KNiPO4·H2O (Pmn21) by HSE06 → bandgap calculated with the HSE06 hybrid functional 5.45 eV